Cd4SSe2Te [I-42m], (100) surface, 6.1 Å film
functional: GGA-PBEsol
E_vac − E_VBM: 5.89 eV

Sr3CaS4 [P4/mmm]
functional: r²SCAN
remark: doubtful
me*: 0.42 m_e

Fe4Pt5Ni4 [P-1, #2], neutral Ni_Pt defect (next to 4 Fe and 8 Pt), 26-atom cell
functional: HISS
remark: doubtful: the cells may be in different spin or electronic states, so their differences needn't come from the stated change
electronic DOS in a window of about ±0.4 eV centered on the Fermi energy: 0.253 states/eV per atom
spin polarization near the Fermi level: -11.22 %
total magnetic moment per cell: 38.85 μ_B
largest local magnetic moment (spin contribution): 3.672 μ_B

BaAl2Sn2 [P4/nmm, #129], neutral v_Ba defect, 30-atom cell, from the pure elements
functional: r2SCAN+SOC
remark: doubtful: it includes the strain energy of another functional's geometry
formation enthalpy: 2.71 eV